Simulation summary

formula, system, theory, remark, result
unsupported 3-cation-layer Hf₀.₅Zr₀.₅O₂ (101) slab cleaved from the tetragonal P42/nmc phase, "indexing cell: 3.6 × 3.6 × 5.2 Å, cation order: alternating Hf/Zr planes, H₂O coverage: 4 per 45 Å² cell on each face", HSE06 on r2SCAN+rVV10 geometries, not checked against measurements; it may have no barrier to the lower form; sensitive to the arrangement of H; only metastable; the k-mesh can miss a band edge, "electron affinity χ referenced to the bulk CBM on the side with the higher vacuum level 0.61 eV; EA (bulk band edge, lower-vacuum-level surface) 0.57 eV"
antipolar Pbca ZrO₂ (100) slab in vacuum (6 cation layers), "indexing cell 10.1 Å × 5.3 Å × 5.1 Å, H₂O uptake of 3 per 27 Å² per side", one-shot HSE06 on r2SCAN+rVV10 orbitals and geometries, not checked against measurements; some molecules are loosely bound and turn easily; sensitive to the arrangement of H; the k-mesh can miss a band edge, "mean electron affinity χ of the two faces, referenced to the bulk conduction band minimum 1.67 eV"
a free-standing (010) film of 4 cation layers cut from polar orthorhombic (Pca21) HfO2, "polar axis c, with 2 × (O replaced by 2 F) on each face per 26 Å² cell", one-shot HSE06 on r2SCAN+rVV10 orbitals and geometries, not checked against measurements; it may have no barrier to the lower form; only metastable; the k-mesh can miss a band edge, "electron affinity χ referenced to the bulk CBM on the side with the higher vacuum level 4.58 eV; EA (bulk band edge, lower-vacuum-level surface) 2.27 eV"
substrate-free film of 3 cation layers cut parallel to (110) from crystalline TiO₂ of the α-PbO₂ structure type (Pbcn), "hkl relative to a 4.5 Å × 5.5 Å × 4.9 Å cell, unpassivated", one-shot HSE06 on r2SCAN+rVV10 orbitals and geometries, not checked against measurements; one-shot gaps come out too wide in this compound; the k-mesh can miss a band edge, "mean electron affinity χ of the two faces, referenced to the bulk conduction band minimum 3.58 eV"